Calculated properties

ordered Hf0.5Zr0.5S2 in P2/m, #10, under biaxial strain of -2.4% in the (001) plane, other dimensions fixed
functional: HSE06+D3(BJ)
calculated energy band gap: 1.42 eV

ZrRhPdAl in F-43m, #216
functional: r2SCAN
calculated energy band gap: 0.00 eV